With TM, we obtain for neutral interstitial fluorine in rhombohedral HgMnF6 (R-3, #148) (32-atom host supercell) (remark: doubtful) a total spin magnetic moment of the cell of 11 Bohr magnetons and a highest spin moment of any atom of 2.683 Bohr magnetons.
With PBEsol, we obtain for scandium substituting for silver in chalcopyrite silver indium selenide (substituted fraction x = 1/10) (remark: doubtful) a total spin magnetic moment of the cell of 0.245 Bohr magnetons and a highest spin moment of any atom of 0.050 Bohr magnetons.
With r2SCAN, we obtain for a neutral vacancy on the hydrogen sublattice (site 2 of 2) in monoclinic RbH4VO2F4 (C2/c, #15) (24-atom host supercell) a total spin magnetic moment of the cell of 3 Bohr magnetons and a highest spin moment of any atom of 1.577 Bohr magnetons.
With rVV10, we obtain for phosphorus substituting for selenium (site 4 of 5) in trigonal Hf4ZrS5Se5 (P3m1, #156) (substituted fraction x = 1/15) (remark: doubtful) a total spin magnetic moment of the cell of 0.163 Bohr magnetons and a highest spin moment of any atom of 0.031 Bohr magnetons.
With PBEsol, we obtain for a neutral vacancy on the scandium sublattice (6-fold site) in monoclinic Sc3AlO6 (C2/m, #12) (40-atom host supercell) a total spin magnetic moment of the cell of 2.942 Bohr magnetons and a highest spin moment of any atom of 0.576 Bohr magnetons.
Calculations on iridium substituting for platinum in tetragonal PtMn (P4/mmm, #123) (substituted fraction x = 1/16) with MS0 yield a total spin magnetic moment of the cell of 0.000 Bohr magnetons.
Calculations on Lu substituting for Ti in half-Heusler TiPtGe (F-43m) (1 in 8) with PBEsol (remark: doubtful) yield a total spin magnetic moment of the cell of 0.338 Bohr magnetons and a highest spin moment of any atom of 0.032 Bohr magnetons.
Calculations on Ga substituting for Nb in ferroelectric LiNbO3 (R3c) (1 in 8) with PBEsol yield a total spin magnetic moment of the cell of 2 Bohr magnetons and a highest spin moment of any atom of 0.449 Bohr magnetons.
With BEEF-vdW, we obtain for phosphorus substituting for sulfur in tetragonal Cu2InBS4 (I-4, #82) (substituted fraction x = 1/20) a total spin magnetic moment of the cell of 0.938 Bohr magnetons and a highest spin moment of any atom of 0.143 Bohr magnetons.
Calculations on As substituting for S (site 4 of 4) in Hf2SnS4Se2 (P3m1) (1 in 16) with LDA (remark: doubtful: the moment doesn't fit the electron count, so bands are partly filled on this k-mesh) yield a total spin magnetic moment of the cell of 0.718 Bohr magnetons and a highest spin moment of any atom of 0.122 Bohr magnetons.
Calculations on tellurium substituting for iodine (3-fold site) in SrI2-type europium(II) iodide (substituted fraction x = 1/16) with MGGAC yield a total spin magnetic moment of the cell of 55 Bohr magnetons and a highest spin moment of any atom of 6.610 Bohr magnetons.
Calculations on antimony substituting for mercury in wurtz-stannite Cu2HgSiS4 (substituted fraction x = 1/4) with WC yield a total spin magnetic moment of the cell of 0.999 Bohr magnetons and a highest spin moment of any atom of 0.476 Bohr magnetons.
Calculations on Mo substituting for Ag in AgBC4N4 (P-43m) (1 in 4) with r2SCAN+rVV10 yield a total spin magnetic moment of the cell of 1 Bohr magnetons and a highest spin moment of any atom of 0.236 Bohr magnetons.
Calculations on a neutral magnesium-on-gallium antisite defect in orthorhombic MgZnGa2Al2O8 (Imm2, #44) (28-atom host supercell) with PBEsol yield a total spin magnetic moment of the cell of 0.997 Bohr magnetons and a highest spin moment of any atom of 0.124 Bohr magnetons.
Calculations on cadmium substituting for indium in orthorhombic InGaSe2 (Pmma, #51) (substituted fraction x = 1/8) with HSE06+D3(BJ) (remark: doubtful) yield a total spin magnetic moment of the cell of 0.500 Bohr magnetons and a highest spin moment of any atom of 0.086 Bohr magnetons.
With PBEsol, we obtain for a neutral cobalt-on-gallium antisite defect (8-fold site) in tetragonal FeCo4Ga3 (P4/mmm, #123) (32-atom host supercell) (remark: doubtful) a total spin magnetic moment of the cell of 25.14 Bohr magnetons.
Calculations on iron substituting for germanium in α-germanium selenide (substituted fraction x = 1/16) with LDA yield a total spin magnetic moment of the cell of 4 Bohr magnetons and a highest spin moment of any atom of 3.249 Bohr magnetons.
With PBEsol, we obtain for H substituting for O (site 1 of 3) in UO3 (P212121) (1 in 24) a total spin magnetic moment of the cell of 1 Bohr magnetons and a highest spin moment of any atom of 0.293 Bohr magnetons.
Calculations on iron substituting for manganese in B2 MnPd (substituted fraction x = 1/16) with r2SCAN (remark: doubtful) yield a total spin magnetic moment of the cell of 0.682 Bohr magnetons.
With PBEsol, we obtain for titanium substituting for gallium in wurtz-stannite AgCd2GaS4 (substituted fraction x = 1/4) a total spin magnetic moment of the cell of 0.926 Bohr magnetons and a highest spin moment of any atom of 0.665 Bohr magnetons.
With PBEsol, we obtain for tin substituting for gallium (4-fold site) in monoclinic Ga4VO8 (C2/m, #12) (substituted fraction x = 1/8) a total spin magnetic moment of the cell of 2.944 Bohr magnetons and a highest spin moment of any atom of 1.141 Bohr magnetons.
Calculations on phosphorus substituting for sulfur in tetragonal Mg2CuGaS4 (I-42m, #121) (substituted fraction x = 1/16) with r2SCAN+D3(BJ)-ATM yield a total spin magnetic moment of the cell of 1 Bohr magnetons and a highest spin moment of any atom of 0.271 Bohr magnetons.
With r2SCAN, we obtain for manganese substituting for gallium (site 1 of 3) in rhombohedral Ga7Te10 (R32, #155) (substituted fraction x = 1/14) a total spin magnetic moment of the cell of 4 Bohr magnetons and a highest spin moment of any atom of 4.343 Bohr magnetons.
Calculations on silver substituting for platinum in cubic TiMnPtAl (F-43m, #216) (substituted fraction x = 1/8) with LDA (remark: doubtful) yield a total spin magnetic moment of the cell of 0.317 Bohr magnetons and a highest spin moment of any atom of 0.043 Bohr magnetons.
With vdW-DF-cx, we obtain for lead substituting for aluminum in rhombohedral LAO (R-3c, #167) (x_Pb = 25%) (remark: doubtful: the moment doesn't fit the electron count, so bands are partly filled on this k-mesh) a total spin magnetic moment of the cell of 0.533 Bohr magnetons and a highest spin moment of any atom of 0.135 Bohr magnetons.
With r2SCAN, we obtain for a neutral vacancy on the nitrogen sublattice (site 4 of 4) in rhombohedral Sn3Ge2SiN8 (R3m, #160) (56-atom host supercell) (remark: doubtful: the moment doesn't fit the electron count, so bands are partly filled on this k-mesh) a total spin magnetic moment of the cell of 0.750 Bohr magnetons and a highest spin moment of any atom of 0.093 Bohr magnetons.
Calculations on nitrogen substituting for oxygen (site 3 of 3) in rhombohedral barium manganite (R3m, #160) (substituted fraction x = 1/18) with PBEsol yield a total spin magnetic moment of the cell of 5 Bohr magnetons and a highest spin moment of any atom of 2.350 Bohr magnetons.
With mTASK, we obtain for arsenic substituting for oxygen (site 2 of 2) in monoclinic palladium sulfate (C2/c, #15) (substituted fraction x = 1/32) a total spin magnetic moment of the cell of 1.002 Bohr magnetons and a highest spin moment of any atom of 0.427 Bohr magnetons.
With rVV10, we obtain for bromine substituting for sulfur (site 5 of 7) in trigonal Zr2Sn2S7Se (P3m1, #156) (x_Br = 3.57%) (remark: doubtful) a total spin magnetic moment of the cell of 0.237 Bohr magnetons and a highest spin moment of any atom of 0.032 Bohr magnetons.
With PBEsol, we obtain for a neutral cobalt-on-arsenic antisite defect in triclinic CoBiAsO5 (P-1, #2) (32-atom host supercell) (remark: doubtful: the moment doesn't fit the electron count, so bands are partly filled on this k-mesh) a total spin magnetic moment of the cell of 15.89 Bohr magnetons and a highest spin moment of any atom of 2.640 Bohr magnetons.
Calculations on Re substituting for Li (3-fold site) in Li2O (Pnma) (12.5% Re) with r2SCAN+D3(BJ)-ATM (remark: doubtful: the moment doesn't fit the electron count, so bands are partly filled on this k-mesh) yield a total spin magnetic moment of the cell of 0.777 Bohr magnetons and a highest spin moment of any atom of 0.465 Bohr magnetons.
With r2SCAN+D3(BJ), we obtain for Ge substituting for Ta (site 2 of 2) in Bi4Ta2O11 (P-1) (1 in 4) a total spin magnetic moment of the cell of 1 Bohr magnetons and a highest spin moment of any atom of 0.188 Bohr magnetons.